DFT results

Ba3PbS4 (space group Pmmm) | r2SCAN+rVV10 | mass density 5.00 g/cm^3 | decomposition energy (negative if stable) 14 meV per atom | crystal binding energy relative to isolated atoms 4.75 eV atom⁻¹
potassium tetrachromate (space group #5) | r²SCAN | E_f -1.85 eV atom⁻¹